an extra Rh atom in hydrogenated amorphous silicon carbonitride (SiCN:H) with 39% H, mean over cells' lowest sites
functional: HSE06 on r2SCAN geometries
remark: not checked against measurements; the glass is a bond-switching model
E(2+/+) - E_VBM: 0.04 eV
E(+/0) - E_VBM: 2.28 eV
acceptor ionization energy (0/−): 2.46 eV

hexagonal lanthanum oxide, H(i), total magnetic moment 1 μB for q = 0 and 0 μB for q = -1, metastable configuration at q = 0
functional: HISS
remark: one charge is never the lowest (negative U); this method missed its lab check
acceptor ionization energy (0/−): 2.22 eV
E_CBM - E(0/−): 3.67 eV

extra strontium atom in organosilicate glass (SiCOH) in which every Si bears one methyl group, mean of per-cell minimum-energy sites
functional: r2SCAN+rVV10 on r2SCAN geometries
remark: not checked against measurements; the glass is a bond-switching model
E(2+/0) - E_VBM: 3.45 eV

Ga-site In in free-standing GaS single layer
functional: r2SCAN+rVV10 + spin-orbit coupling
remark: such values missed their lab check
acceptor ionization energy (0/−): 3.19 eV
E_CBM - E(0/−): -0.38 eV
absolute (0/-1) transition level (vacuum level = 0): -3.30 eV

InGaZnO4 (IGZO) [No. 10], V(O)–Sn(Ga) complex, ordered cation arrangement, most stable geometry at each charge q
functional: DFT-HSE06
remark: the pair may not be bound; its two charges lie on unlike sites or axes; not checked against measurements
E(3+/+) - E_VBM: 1.15 eV
rate of change with pressure of E_T − E_V for the (+3/+1) level: -54 meV/GPa
pressure coefficient of the (+3/+1) transition level relative to the conduction band, as depth below the CBM: 77 meV/GPa

t-zirconia, W(Zr)
functional: DFT-HSE06
remark: spin-orbit coupling matters here, and is left out; less sure for a partly filled d or f shell; the host's gap may be too narrow
E(2+/+) - E_VBM: 3.50 eV
E_CBM - E(2+/+): 2.24 eV
E(+/0) - E_VBM: 3.94 eV
donor ionization energy (+/0): 1.80 eV
E(0/4−) - E_VBM: 5.06 eV
E_CBM - E(0/4−): 0.67 eV

Zn_i in amorphous Al2SiO5, mean of per-cell minimum-energy sites
functional: DD-PBE0 on r2SCAN geometries
remark: not checked against measurements; a learned potential made the glass
E(2+/0) - E_VBM: 5.09 eV

free-standing 1T-PtSe2 monolayer with O at the Se site
functional: r2SCAN+rVV10 + spin-orbit coupling
remark: such values missed their lab check
acceptor ionization energy (0/−): 1.65 eV
E_CBM - E(0/−): -0.25 eV
absolute (0/-1) transition level (vacuum level = 0): -4.10 eV